4H-silicon carbide, substitutional vanadium on the Si site adjacent to substitutional S on the C site, 4H polytype, charge 0, spin 3/2, on the quasi-cubic site of C and the quasi-cubic site of Si, about Cs symmetry, nucleus: S with 3 Si at 2.17 Å and 1 V at 2.30 Å, part of the defect, 2.3 Å from the atom with the most spin; r2SCAN on HSE06 geometries (remark: the isotropic part lacks core polarization); isotropic ³³S hyperfine coupling a: -8.62 MHz; axial ³³S hyperfine coupling b (A∥ = a + 2b): -0.16 MHz
bare Rh(111) surface, ordered monolayer of the thiol C11H24S (R-SH → RS* + ½ H2, R = undecyl), molecular coverage 4.6 nm⁻², 2 per periodic cell; r2SCAN+rVV10 on rev-vdW-DF2 geometries (remark: not checked against measurements); reaction energy per molecule (from the uncoated surface and the gas, negative if favourable): -3.03 eV; work function of the uncoated surface: 5.25 eV
HZO (space group Pc, no. 7), F-F pair (F_O–F_O), polar orthorhombic phase, Hf and Zr in alternate (001) planes, charge +1, spin 1/2, on the O site with 1 Hf and 2 Zr at a mean 2.11 Å and the O site with 2 Hf and 1 Zr at a mean 2.11 Å, about C1 symmetry, nucleus: Zr with 7 O at 2.03 to 2.30 Å, 3.47 Å from the atom with the most spin; PBEsol on HSE06 geometries (remark: hardly checked against measurements for such a metal; this charge is never the stable one; much of the isotropic part may be the PAW potential's error; the isotropic part is numerically unsure by about 3 MHz; the orbital term is left out, and may be large; the isotropic part lacks core polarization); isotropic ⁹¹Zr hyperfine coupling a: -4.54 MHz
amorphous In-Ga-Zn oxide (In:Ga:Zn = 2:1:3), Zn atom (bonded to 4 O; 3.22 Å from the defect) at interstitial H (charge +1; as a hydroxyl; nearest metals Zn at 2.4 Å, Zn at 2.5 Å, Zn at 2.6 Å, Ga at 2.9 Å and Zn at 3.2 Å); r2SCAN (remark: not checked against measurements; a learned potential made the glass; includes a lasting rearrangement of the glass; without the cell's charged background, about 0.2 eV higher per unit of positive charge; with the core hole its sign may differ); initial-state Zn 1s binding-energy shift (relative to its element's mean in the defect-free film): 0.27 eV; initial-state Zn 1s binding-energy shift (relative to the same atom without the defect): 0.01 eV
wurtzite GaN (space group P63mc), In on Ga's site next to a vacancy of N, charge +3, atom: N with 3 Ga at 1.92 to 1.97 Å and 1 In at 2.07 Å, 2.1 Å from the defect; r2SCAN ΔSCF (remark: such values missed their lab check); core-level N 1s binding-energy shift (relative to the perfect crystal): 1.09 eV; initial-state part of the N 1s shift (relative to the perfect crystal): 1.30 eV; final-state (screening) part of the N 1s shift (relative to the perfect crystal): -0.21 eV
CdMg3Te4 (space group P-43m, no. 215), substitutional Ge on the Cd site (Ge_Cd), atomically ordered alloy; DD-RSH-CAM (remark: spin-orbit coupling matters here, and is left out); transition level above valence band (+2/+1): 1.03 eV; transition level below conduction band (+2/+1): 2.32 eV; transition level above valence band (+1/0): 1.40 eV; transition level below conduction band (+1/0): 1.95 eV; transition level above valence band (0/-1): 3.24 eV; transition level below conduction band (0/-1): 0.12 eV
B1 magnesia, substitutional Os on the Mg site (Os_Mg), charge +2, spin 1, about D4h symmetry, nucleus: Mg with 6 O at 2.04 to 2.17 Å, 3.04 Å from the atom with the most spin, mean of 8 alike; PBEsol on HSE06 geometries; quadrupole coupling eQVzz/h of ²⁵Mg: -2.43 MHz; net spin on the atom (in its Voronoi cell): 0.005 electrons
nickel at the coincidence-lattice interface of molybdenum (110) with the nitrogen-terminated (111) face of TiN, one solute atom per 0.98 nm², with TiN strained 0.2% and -2.7% to fit a 14:13 surface-cell match at 0.8° rotation; r2SCAN (remark: this method missed its lab check; an idealized interface, with no sites tried inside the TiN; the fracture surfaces are metastable); Rice-Wang change in the work of separation per solute atom (negative if embrittling) (solute on the Mo fracture surface): -0.56 eV; change in the work of separation per area (solute on the Mo fracture surface): -0.09 J/m²
reaction Ni(iPr-amd)2* → Ni(CH3CH(CH2)NC(CH3)NCH(CH3)CH3)(iPr-amd)* + H* on Al/Ni-terminated NiAl(110) precovered with 12.2 Al per nm², 1.64 nm² cell, iPr-amd: N,N'-diisopropylacetamidinate; optB88-vdW//rev-vdW-DF2 (remark: the same calculation in rev-vdW-DF2 missed its lab check on clean surfaces' barriers; the surface itself rearranges); activation barrier from the adsorbed reactant: 1.31 eV
amorphous In-Ga oxide (In:Ga = 1:5), O vacancy with one H 3.9 Å away (charge 0; as H on metal; the missing O was bonded to 1 In and 2 Ga; the metals nearest to the vacant site are Ga at 1.8 Å, In at 1.8 Å, Ga at 2.3 Å, In at 3.3 Å and Ga at 3.5 Å); r2SCAN (remark: not checked against measurements; a learned potential made the glass; this form is never the stable one in HSE06); standard deviation of the whole ESR pattern from In, Ga and H hyperfine splittings: 283.4 mT; standard deviation of the whole ESR pattern from In, Ga and H hyperfine splittings (without the nucleus that adds most): 18.4 mT; participation ratio of the spin (as a share of a cell of about 180 atoms): 0.046
RuTi (space group Pm-3m), Cr on Ti's site; optB86b-vdW on r2SCAN geometries (remark: not checked against measurements); solution energy (against bulk Cr and bulk Ti): 2.08 eV
Mg at the (21-31) twin boundary in hcp Ru, one solute atom per 0.93 nm²; RPBE (remark: the same calculation in r2SCAN missed its lab check); segregation energy from a substitutional site in bulk Ru (negative if bound) (most stable site): -0.82 eV